Calculations on rock-salt SnSe with PET-OMAD-S (machine-learned potential) yield a longitudinal sound speed in the polycrystalline material of 3.731 km s⁻¹, a speed of sound (shear waves, polycrystal) of 1.900 km s⁻¹ and a θ$_{D}$ from elastic constants of 213.2 K. Experimentally, SnSe (Pnma) has a transverse speed of sound of 1250 m/s (ultrasonic pulse echo). Experimentally, SnSe (orthorhombic distorted rock salt, Pnma) has a Debye temperature of 188 K (300 K). Experimentally, SnSe (α, Pnma) has a longitudinal speed of sound of 2717 m/s.